Simulation summary

Formula  System  Functional  Remark  Minimum energy thermochemically required for the reaction at 0 K [eV]
dissociative electron attachment to gas-phase BH₃(NH₃) giving BH₂(NH₃)⁻ (a weakly bound complex of fragments) + H  -  PBE0-D3(BJ)//ωB97X-D3(BJ)  not checked against measurements  2.78
gas-phase dissociative electron attachment e⁻ + BH(OtBu) → B(OtBu) + H⁻  -  r2SCAN-D4//ωB97X-D3(BJ)  not checked against measurements  1.90
the gas-phase dissociative electron attachment e⁻ + ReOCl3 → ReCl3⁻ + O  -  PBE0-D3(BJ)//ωB97X-D3(BJ)  not checked against measurements; a ground state's spin is unsure  3.81
dissociative electron ionisation of an isolated CrOCl₂ molecule giving neutral CrOCl, Cl⁺ and 2 outgoing electrons  -  PBE0-D3(BJ)//ωB97X-D3(BJ)  not checked against measurements  16.55
EI fragmentation of gaseous Y(SH) to Y⁺ (Y(SH) + e⁻ → Y⁺ + SH + 2e⁻)  -  r2SCAN-D4//ωB97X-D3(BJ)  not checked against measurements; a ground state's spin is unsure  9.78
gas-phase ion-pair formation e⁻ + Mo(EtCp)(CO)(NO) → Mo(EtCp)(NO)⁻ + CO⁺ + e⁻  -  PBE0-D3(BJ)//ωB97X-D3(BJ)  not checked against measurements; the double hybrid and the other functionals disagree  14.92
gas-phase dissociative ionization e⁻ + TaCl4(NHMe) → TaCl4⁺ + NHMe + 2 e⁻  -  B2GP-PLYP-D3(BJ)//ωB97X-D3(BJ)  not checked against measurements  10.63
gas-phase ion-pair formation e⁻ + Ni(PMe3) → Ni⁻ + PMe3⁺ + e⁻  -  r2SCAN-D4//ωB97X-D3(BJ)  not checked against measurements; the double hybrid and the other functionals disagree; a ground state's spin is unsure  8.11
the gas-phase dissociative ionization e⁻ + tBuSH → (CH3)2CSH + CH3⁺ + 2 e⁻  parent molecule: tert-butanethiol  B2GP-PLYP-D3(BJ)//ωB97X-D3(BJ)  not checked against measurements  13.17
reaction PH₂Cl(g) + e⁻ → PHCl⁻(g) + H(g)  -  CCSD(T)//ωB97X-D3(BJ)  not checked against measurements  1.80
gas-phase negative ion formation via e⁻ + RuFCl → RuF + Cl⁻  -  B2GP-PLYP-D3(BJ)//ωB97X-D3(BJ)  not checked against measurements  0.73
gas-phase dissociative ionization e⁻ + AlHMeCl → AlMeCl + H⁺ + 2 e⁻  -  ωB97M-V//ωB97X-D3(BJ)  not checked against measurements  17.08
Si₂H₅⁺ + SiH₃ + 2e⁻ channel in electron ionization of gas-phase Si₃H₈  -  r2SCAN-D4//ωB97X-D3(BJ)  not checked against measurements  10.81
the gas-phase dissociative electron attachment e⁻ + XeF4 → XeF3⁻ + F  -  PBE0-D3(BJ)//ωB97X-D3(BJ)  not checked against measurements  -1.85
the gas-phase ion-pair formation e⁻ + Si(OH)(OtBu) → Si(OH)⁺ + OtBu⁻ + e⁻  -  r2SCAN-D4//ωB97X-D3(BJ)  not checked against measurements  9.72
gas-phase dissociative ionization e⁻ + BCl(NEt2) → B(NEt2) + Cl⁺ + 2 e⁻  -  CCSD(T)//ωB97X-D3(BJ)  not checked against measurements  16.55
reaction SbFBr₂(g) + e⁻ → SbBr₂⁺(g) + F⁻(g) + e⁻  -  ωB97M-V//ωB97X-D3(BJ)  not checked against measurements  9.32
gas-phase dissociative electron attachment e⁻ + tfac → CH3C(O)CHCO⁻ + CF3  parent molecule: the neutral radical of the trifluoroacetylacetonato ligand  ωB97M-V//ωB97X-D3(BJ)  not checked against measurements  0.54
electron-induced heterolytic dissociation LaCl₃(OH₂) → LaCl₃⁻ + H₂O⁺ in the gas phase  -  B2GP-PLYP-D3(BJ)//ωB97X-D3(BJ)  not checked against measurements  12.05
the gas-phase ion-pair formation e⁻ + MoMeCl4 → MoCl4⁻ + CH3⁺ + e⁻  -  r2SCAN-D4//ωB97X-D3(BJ)  not checked against measurements  8.60
the gas-phase dissociative ionization e⁻ + Ta(NtBu)(NEtMe) → Ta(NEtMe) + NtBu⁺ (rearranged) + 2 e⁻  -  ωB97M-V//ωB97X-D3(BJ)  not checked against measurements  11.81
fragmentation of an isolated Ir(NH₂)₂ molecule into Ir(NH₂)⁻ and NH₂ upon electron attachment  -  r2SCAN-D4//ωB97X-D3(BJ)  not checked against measurements  2.72
gas-phase ion-pair formation e⁻ + GaH(OEt) → Ga(OEt)⁺ + H⁻ + e⁻  -  CCSD(T)//ωB97X-D3(BJ)  not checked against measurements  9.33
gas-phase negative ion formation via e⁻ + AlH₂(SiH₃) → AlH(SiH₃) + H⁻  -  CCSD(T)//ωB97X-D3(BJ)  not checked against measurements  2.79